Calculated properties

| formula | space group | system | functional | result |
|---|---|---|---|---|
| BaAlSi | P-6m2 | (11-20) surface, 4.3 Å film | PBEsol | work function 3.10 eV |
| CuZnO2 | P-4m2 | Ga substituting for Zn, under +1% of biaxial strain in the (001) plane, 25% Ga | r2SCAN | density of states within about 0.4 eV of the Fermi level 0.515 states/eV per atom |